First-principles data

- an O vacancy near the interface of SiO2 on Si0.75Ge0.25(001) strained to Si, 0.1 Å into the amorphous SiO2 from interface 1, total charge +1, reaction: Si-H-Si → Si-Si + H on a nearby anion: r2SCAN (remark: one path at one site in one model; more than one step, with one saddle converged; only H's modes are counted; not checked against measurements) ΔZPE of the forward barrier for H -0.100 eV, zero-point vibrational energy (ZPVE) correction to the forward barrier height, deuterium case -0.071 eV, zero-point correction to the reverse barrier with hydrogen -0.182 eV, zero-point shift of the backward barrier, ²H -0.129 eV, change in reaction energy due to zero-point energy, for hydrogen 0.082 eV, zero-point energy correction to the reaction energy, with deuterium 0.058 eV
- As dangling-bond defect (Ga2In back-bonded) in the near-interface region of the Al2O3/In0.5Ga0.5As(110) stack, 1.0 Å into the In0.5Ga0.5As from interface 1, the upper (110) face of In0.5Ga0.5As against Al2O3, total charge 0, reaction: As• + NH3 → As-NH2 + H: r2SCAN (remark: one path at one site in one model; the released atom ends up bonded, not free; an end point may not be fully relaxed; more than one step, with one saddle converged; the path dips below its start; only H's modes are counted; not checked against measurements) ΔZPE of the forward barrier for H -0.228 eV, zero-point vibrational energy (ZPVE) correction to the forward barrier height, deuterium case -0.161 eV, zero-point correction to the reverse barrier with hydrogen -0.122 eV, zero-point shift of the backward barrier, ²H -0.086 eV, change in reaction energy due to zero-point energy, for hydrogen -0.106 eV, zero-point energy correction to the reaction energy, with deuterium -0.075 eV